{"formula": "copper(I) sulfide", "sg": "P4_32_12", "xc": "strained cells' levels (r²SCAN, without spin-orbit coupling)", "deformation potential constant for holes [eV]": 2.6}
{"formula": "La3Cu2Ge4 (lanthanum copper germanide)", "sg": "C2/m", "xc": "r2SCAN", "r2SCAN electron-phonon resistivity at room temperature in the lowest-resistivity direction [μΩ·cm]": 47.57}
{"formula": "thallium hexafluoroantimonate", "sg": "R-3", "xc": "DD-RSH-CAM with spin-orbit coupling", "calculated energy by which the lowest direct gap exceeds the band gap with the DD-RSH-CAM functional [eV]": 0.25}
{"formula": "Zr4CoN2 (zirconium cobalt nitride)", "sg": "Cmcm", "case": "(021) slab", "xc": "r2SCAN", "work function [eV]": 3.2}